Computed values

When a neutral missing selenium atom (site 2 of 2) in GaAuSe2 (Cc, #9) (32-atom simulation cell, with respect to the elemental phases) is calculated with PBEsol, the formation energy is 1.59 eV.